crystal  symmetry  system  functional  result
Sn₂Cu₃CdO₈  Imm2  -  MACE-MPA-0 (machine-learned potential)  volume 12.7 Å³ per atom
La2FeAlO6  P4/mmm  at 12 GPa  DFT (PBE)  density of states within about 0.2 eV of the Fermi level 0.245 states/eV per atom; spin polarisation near the Fermi level -57.59 %; largest spin moment on one atom 2.033 μB
BiSbSeTe₂  Cm  (001)-plane biaxial strain: +1.5%  PBE+D3(BJ)  energy relative to the unstrained cell 2.241 meV/atom; mean in-plane stress, positive in tension 0.776 GPa
TaNiO₄  Cmmm  -  MACE-MPA-0 (machine-learned potential)  volume 11.5 Å³ per atom